Calculated properties

With r2SCAN+rVV10, we obtain for Ba on Al's site in AlSb [F-43m] an unpaired electron count at charge +1 of 0.0, an unpaired electron count at charge 0 of 1, an unpaired electron count at charge -1 of 0.0 and an on-site magnetic moment of Ba in the 0 charge state, integrated over the PAW sphere of 0.03 μB. Calculations on an O atom (bonded to 1 In and 3 Zn; 3.00 Å from the defect) at an O vacancy (charge +2; the missing O was bonded to 4 Zn; nearest metals Zn at 1.9 Å, Zn at 2.2 Å, Zn at 2.5 Å, Zn at 2.5 Å and Zn at 3.3 Å) in In-Zn-O in the amorphous phase (In:Zn at. ratio 1:5) with r²SCAN (remark: not checked against measurements; a learned potential made the glass; without the cell's charged background, about 0.2 eV higher per unit of positive charge; with the core hole its sign may differ) yield an O 1s binding energy shift in the initial-state approximation, relative to the O mean in the pristine film of 0.01 eV and an initial-state O 1s core-level shift (CLS) from the same atom's binding energy in the pristine structure of 0.15 eV. Calculations on subsurface interstitial N under the Mo/Si-terminated tetragonal MoSi2(110) surface (the most weakly bound atom of an adsorbed layer of 9.3 N atoms/nm² (5 per cell), with the others left on the surface, most stable site 2.15 to 4.3 Å deep) with RPBE on rescaled rev-vdW-DF2 geometries (remark: the same calculation in rev-vdW-DF2 missed its lab check on pure metals; the layer reconstructs the surface, and other reconstructions may be lower; reference state: metastable, as a structure with another adatom moved lies lower) yield a ΔE relative to on-surface N of 2.05 eV. Calculations on a P interstitial in zinc-blende gallium(III) phosphide (net spin 0 μB at charge +1 and 1 μB at charge 0, in a metastable form at charge 0) with HSE (remark: such values missed their lab check) yield an E_rel (q = +1, from the q = 0 geometry) of 0.58 eV, a S (q = +1, from the q = 0 geometry) of 41, an effective harmonic phonon energy of the q = +1 potential energy curve in the +1/0 configuration coordinate diagram of 14 meV, an E_rel (q = 0, from the q = +1 geometry) of 0.31 eV, a S (q = 0, from the q = +1 geometry) of 21 and an effective harmonic phonon energy of the q = 0 potential energy curve in the +1/0 configuration coordinate diagram of 14 meV. With rev-vdW-DF2, we obtain for an ordered monolayer of the amine C4H11N (R-NH2 → RNH2*, R = butyl) on bare CoSi2(111), ending in a Si-Co-Si trilayer (remark: not checked against measurements; a small difference, which magnifies errors; at one density or more, not every molecule is bonded to the surface) a differential reaction energy per molecule from 3.28 to 4.10 molecules/nm² (negative = favorable) of -0.6 eV and a differential reaction energy per molecule from 4.10 to 5.47 molecules/nm² (negative = favorable) of -0.2 eV. With HSE06 on r2SCAN geometries, we obtain for a Ga atom (bonded to 4 O; 2.60 Å from the defect) at interstitial H (charge -1; as a hydroxyl; nearest metals Zn at 2.3 Å, Zn at 2.4 Å, Ga at 2.6 Å, Zn at 2.6 Å and In at 3.0 Å) in amorphous multicomponent oxide with In, Ga and Zn cations in a mole ratio of 1:3:6 (remark: such values missed their lab check; a learned potential made the glass; metals trap two of the electrons, and in HSE06 such forms are almost never as stable as charge +1; includes a lasting rearrangement of the glass) a C_Q (e²qQ/h) of ⁷¹Ga of 14.4 MHz. Calculations on the gas-phase abstraction Co(acac)2 + O → Co(CH3C(O)CHC(CH2)O)(acac) + OH (acac: acetylacetonate) with r2SCAN-D4//ωB97X-D3(BJ) (remark: the same calculation in ωB97M-V missed its lab check on activation energies; the saddle lies below the separated products) yield an activation enthalpy at 298 K (from separated reactants, sextet path) of -90.7 kJ/mol. Calculations on the etch step XeF2(g) → F (on 1 Zn) + XeF (on 1 S) (XeF2 breaking its Xe-F bond) on clean ZnS(110) in the B3 (zinc-blende) structure (1.22 nm² cell) with rev-vdW-DF2//r2SCAN+rVV10 (remark: not checked against measurements) yield a reactant adsorption energy before reaction (negative means binding) of -0.52 eV and a reaction energy with the separated reactants as the zero of energy of -0.50 eV. Calculations on B on Mg's site next to Na on Mg's site in MgO [Fm-3m] (charge +1, spin 1/2, about C1 symmetry, nucleus: O with 4 Mg at 2.02 to 2.15 Å and 1 Na at 2.27 Å, with the most spin) with HSE yield a ¹⁷O isotropic hyperfine coupling constant of -36.9 MHz, a ¹⁷O anisotropic HFCC A_aniso (A∥ = A_iso + 2A_aniso) of -116 MHz, a ¹⁷O CQ of -14.9 MHz, a nuclear quadrupole coupling asymmetry η of 0.09, a site spin magnetisation (Voronoi-cell integration) of 0.778 electrons and a s-orbital spin population in the atom's PAW sphere of 0.010 electrons. With LC-ωPBE-D3(BJ)/SMD//B3LYP-D4, we obtain for the oxidation of SiH₃-H at the Si-H bond by aqueous H₂O₂ in the presence of NH₃ (3 further explicit waters, etchant at 1 mol/L, its parts already together, an alternative to the lowest path found, one-step oxidation) (remark: this method missed its lab check) a ΔG‡ at 25 °C (maximum rise in G from the reactants or any prior minimum) of 137.9 kJ mol⁻¹. Calculations on a C atom (bonded to H, 2 C and Ru; one of 4 alike) of intact adsorbed tricarbonyl(1,3-cyclohexadiene)ruthenium on Ru(0001) with one hcp-bound O atom per four top-layer Ru atoms (2×2 periodicity) (coverage 0.99 per nm²) with RPBE ΔSCF on r2SCAN+rVV10 geometries (remark: not checked against measurements) yield a core-level C 1s binding-energy shift (relative to C bonded to H, 2 C and Ru in gaseous Ru(chd)(CO)3, a mean over 4 such atoms, after adding the adsorbate-free surface's work function) of -1.42 eV. With RPBE on rescaled r2SCAN geometries, we obtain for the V_Al–I complex in TiAlN₂ [I4₁/amd, No. 141] (I next to 6 N and 1 Ti, one Ti atom moved from its own site to a site of Al, including the vacancy's formation, I taken from HI with release of H2, removed Al referred to the pure element) (remark: not checked against measurements) a solution energy without ZPE correction of 10.67 eV and a heat of solution with the ZPE correction calculated in r2SCAN of 10.70 eV. Calculations on the nearest metal to an H on metal at interstitial H (charge -1) in In-Zn-O in the amorphous phase (In:Zn at. ratio 1:1) with LAK on r2SCAN geometries (remark: such values missed their lab check; a learned potential made the glass; some sites may ionize in a larger cell; some sites include a lasting rearrangement of the glass; most sites probably have a lower form) yield a mean absolute ⁶⁷Zn NQCC (C_Q) across 18 sites where that atom is Zn of 17.1 MHz, a smallest absolute ⁶⁷Zn quadrupole coupling constant C_Q among 18 sites occupied by Zn of 8.8 MHz, a maximum magnitude of the ⁶⁷Zn quadrupolar coupling constant C_Q over 18 sites where that atom is Zn of 35.4 MHz, a 1σ dispersion in the magnitude of C_Q (e²qQ/h) for ⁶⁷Zn over 18 zinc sites of 6.3 MHz, a size of the quadrupole coupling C_Q of ⁶⁷Zn, mean over the 14 sites where it's bonded to 3 O and 1 H of 17.6 MHz and a size of the quadrupole coupling C_Q of ⁶⁷Zn, mean over the 4 sites where it's bonded to 4 O and 1 H of 15.4 MHz. Calculations on a surface Ta atom (bonded to 5 O, and to S of the adsorbate; 3.8 Å below the adsorbate-free surface's top heavy atom) beside intact adsorbed EtSH on amorphous Ta₂O₅ with a surface OH density of 4.7 nm⁻² (coverage 0.79 per nm²) with r2SCAN on r2SCAN+rVV10 geometries (remark: one small patch, and a learned potential made the glass; the surface is metastable, as it has a lower form) yield a Ta Bader charge (ground state) of 2.88 e and a final-state Bader charge of Ta, including the core-hole charge of 2.75 e. With DD-PBE0 on HSE06 geometries, we obtain for Al on Si's site next to Si on Hf's site in HfSiO4 [I41/amd] (charge -2, spin 1/2, about C1 symmetry) an integrated spin density summed over all Al sites of 0.00 electrons, an integrated spin density summed over all Hf sites of 0.01 electrons, an integrated spin density summed over all O sites of 0.35 electrons and an integrated spin density summed over all Si sites of 0.64 electrons. With RPBE//r2SCAN+rVV10, we obtain for the reaction O-ZnCl* + H2O → O-Zn(OH)* + HCl (co-reactant's ligand exchange; following O-H* + ZnCl2 → O-ZnCl* + HCl; the grafted Zn is bonded to one O and one OH of the surface) on bixbyite-structure In₂O₃(111) surface hydroxylated with 3.4 bridge-bonded OH per nm² (1.78 nm² cell) (remark: r2SCAN+rVV10 missed its lab check on barriers; a lower path may exist; no saddle was found) a barrier height referenced to the adsorbed state of 1.71 eV. Calculations on the first reaction intermediate formed when H₃PO₄ breaks the Si-O bond of SiF₃-OSiH₃ (a model cluster for SiO₂) in water (4 further explicit waters, etchant at 1 mol/L, associative path; at this point: adduct) with B3LYP-D4/C-PCM yield a Si–O(leaving group) distance of 1.641 Å. Calculations on wurtzite Al₀.₆₇Sc₀.₃₃N with 4.17% Si on the cation sublattice and 4.17% C on the anion sublattice (stress-free, one quasi-random Al30Sc16Si2C2N46 cell, uniform polarization reversal through the layered hexagonal structure) with HSE06 on r2SCAN+rVV10 geometries (remark: not checked against measurements) yield a polarization reversal barrier of 111.2 meV per formula unit. Calculations on the Ca–Nb complex (Ca(Zr)–Nb(Zr)) in monoclinic zirconium oxide (in its lowest form at each charge) with HSE (remark: not checked against measurements) yield a shift of the defect formation energy on -1.5% hydrostatic volume change, q = -1, Fermi level pinned at the valence band maximum of 67 meV, a shift of the defect formation energy on +1.5% hydrostatic volume change, q = -1, Fermi level pinned at the valence band maximum of -65 meV, a ΔE_form (-2% biaxial strain, (001) plane, q = -1, EF at VBM) of 190 meV, a ΔE_form (+2% biaxial strain, (001) plane, q = -1, EF at VBM) of -177 meV, a ΔE^f (q = -1, EF = Ev, σ ∥ [100], ε = -1%) of 53 meV and a ΔE^f (q = -1, EF = Ev, σ ∥ [100], ε = +1%) of -56 meV. With PBEsol on HSE06 geometries, we obtain for a Si vacancy (charge 0; 1.7 Å into the Si0.75Ge0.25 from the Si0.75Ge0.25/SiO2 interface at the channel's upper face; nearest its centre are O at 1.2 Å, Si at 2.1 Å and Ge at 2.2 Å) in a stack of HfO2/SiO2 on Si0.75Ge0.25(001) strained to Si (remark: atoms' shifts narrowly missed their lab check; one small model of the interface; the alloy is an ordered stand-in; atoms move off their sites) an initial-state O 1s binding energy shift due to the defect, for a single atom 3.5 Å from the defect centre of 0.15 eV, an initial-state Si 2p binding energy shift due to the defect, for a single atom 3.6 Å from the defect centre of 0.17 eV, a defect-induced ΔEB(Si 2p) (initial state, one atom 3.7 Å from the defect center, 3rd highest of 3 distinct values there) of 0.26 eV, a defect-induced Si 2p core-level binding energy shift (initial-state approximation, single atom at 3.7 Å from the defect centre, 2nd highest in value of 3 groups there) of 0.36 eV, an initial-state Si 2p core-level shift (CLS) in binding energy due to the defect for a single atom at 3.7 Å from its centre (highest in value of 3 inequivalent sites there) of 0.42 eV and a defect-induced Si 2p core-level binding energy shift (initial-state approximation, single atom at 3.9 Å from the defect centre, lower-valued of 2 groups there) of -0.31 eV. With HSE06 on r2SCAN geometries, we obtain for an In atom (bonded to 5 O; 3.96 Å from the defect) at an O vacancy holding one H (charge -1; as H on metal; the missing O was bonded to 1 In, 1 Ga and 1 Zn; nearest metals Zn at 1.9 Å, Ga at 1.9 Å, In at 2.2 Å, Ga at 3.2 Å and In at 3.7 Å) in amorphous multicomponent oxide with In, Ga and Zn cations in a mole ratio of 3:2:1 (remark: such values missed their lab check, which had only other elements; a learned potential made the glass; metals trap two of the electrons, and in HSE06 such forms are almost never as stable as charge +1) a C_Q(¹¹⁵In) of -305 MHz. Calculations on gaseous MgCpCl (name: chloro(cyclopentadienyl)magnesium) with ωB97M-V//ωB97X-D3(BJ) yield an E(cation, optimized) − E(cation, neutral geometry) of -0.37 eV. Calculations on the C–F complex (C(Al)–F(O)) in sapphire (aluminium oxide) (charge +3, spin 1/2, about C1 symmetry, nucleus: C with 3 O at 1.29 to 1.30 Å, part of the defect, 2.85 Å from the atom with the most spin) with PBEsol on HSE06 geometries yield an isotropic ¹³C hyperfine coupling constant of -0.28 MHz, a ¹³C anisotropic hyperfine parameter b (A∥ = a + 2b) of 0.60 MHz and a site spin magnetisation (Voronoi-cell integration) of 0.000 electrons. With RPBE//rev-vdW-DF2, we obtain for IrCl(CO)3 adsorbed on Ir(111) precovered with 7.8 O per nm² (1.03 nm² cell) (remark: the same calculation in rev-vdW-DF2 missed its lab check on clean surfaces) a chemisorption or physisorption energy (negative if bound) of -0.06 eV. With r2SCAN+rVV10, we obtain for a gain peak (mostly the antisymmetric C-H stretch of CH3 bonded to N; the 3rd highest in wavenumber of 5 such) in the infrared difference spectrum (after less before, reacting groups only, field normal to the surface, 20 cm-1 line width) of the step Hf(NMe2)4 → Hf(NMe2)3* + NMe2* on bare Al(111) (1.1 nm² cell) (remark: such values missed their lab check in r2SCAN+rVV10; the product may have lower forms) a harmonic vibrational wavenumber ν̃ of 3021 1/cm. Calculations on the F interstitial in Ni₂Al₃ [P3̄m1, No. 164] (under 1 bar each of HF and H2, if no compound forms) with PBEsol on rescaled r2SCAN geometries (remark: not checked against measurements) yield a log10 of the equilibrium concentration of dissolved F in atoms per host atom at 100 °C of -9.1, a log10 of the equilibrium concentration of dissolved F in atoms per host atom at 400 °C of -6.9 and a log10 of the equilibrium concentration of dissolved F in atoms per host atom at 800 °C of -5.8. Calculations on Pt(cyclo-CH₂CH₂CHCHCH₂CHCHCH)* → Pt* + cyclo-CH₂CH₂CHCHCH₂CHCHCH* on Pt(111) with optB88-vdW//rev-vdW-DF2 (remark: the same calculation in rev-vdW-DF2 missed its lab check; the saddle has no imaginary mode on a rigid slab; the barrier may be too low, as DFT didn't follow the whole path; the barrier may be far too high, as the path may not begin at the reactant's lowest pose; DFT didn't follow the whole path) yield an intrinsic activation energy of the surface step, from the adsorbed reactant of 1.37 eV. With r2SCAN+rVV10//rev-vdW-DF2, we obtain for the decomposition of Al(C₂H₅)₃* to Al(C₂H₅)₂* + C₂H₅* on C₂H₅-covered Al/Sc-terminated Al₃Sc(111) at 5.2 C₂H₅/nm² (1.16 nm² cell) (remark: the same calculation in rev-vdW-DF2 missed its lab check on clean surfaces' barriers; the layer rearranges into a higher form than its reference, and a lower one may exist; it binds differently on the clean surface) an ETS(covered) − ETS(clean), both relative to the gas phase of 2.61 eV. With r2SCAN+rVV10, we obtain for the O interstitial in Ge₄SeS₃ [P1̄, No. 2] (an ordered alloy) a closest oxygen–germanium distance, charge state 0 of 1.75 Å and a closest oxygen–germanium distance, charge state -2 of 1.94 Å. Calculations on an O atom (bonded to 1 In, 1 Ga and 2 Zn; 2.63 Å from the defect) at interstitial H (charge -1; as H on metal; nearest metals Ga at 1.8 Å, In at 2.1 Å, Ga at 2.5 Å, Zn at 2.6 Å and Ga at 2.6 Å) in amorphous multicomponent oxide with In, Ga and Zn cations in a mole ratio of 1:3:2 with HSE06 on r2SCAN geometries (remark: such values missed their lab check; a learned potential made the glass; usually not the lowest form at this charge) yield an electric quadrupole coupling constant C_Q of the O-17 nucleus of 1.93 MHz. With HSE, we obtain for Cr on Y's site in rhombohedral YOF [R-3m] (remark: this method missed its lab check on levels) a zero-phonon line (ZPL) for hole capture at q = -1 of 3.66 eV, a structural relaxation energy after a defect of charge -1 captures a hole of 1.99 eV, an average vibrational quantum for hole capture by a center of charge -1 of 51 meV, a Huang–Rhys factor S (lower bound, hole capture, q = -1) of 38.7, a crossing-point barrier for nonradiative multiphonon hole capture by the center in charge state -1 of 0.35 eV and an emission maximum assuming radiative hole capture by a center of charge -1 of 1.67 eV. Calculations on the B–O complex (B(Ga)–O(As)) in zinc-blende gallium(III) arsenide [F4̄3m, No. 216] (charge 0, spin 1/2, about C3v symmetry, nucleus: Ga with 4 As at 2.44 to 2.49 Å, 3.9 Å from the atom with the most spin, mean of 6 alike) with HSE (remark: this charge is never the stable one; the isotropic part lacks core polarization) yield a ⁶⁹Ga principal hyperfine coupling constant (smallest in magnitude) of 46.7 MHz, a middle principal value of A(⁶⁹Ga) by magnitude of 47.3 MHz and a principal value of A(⁶⁹Ga) with the greatest magnitude of 51.5 MHz.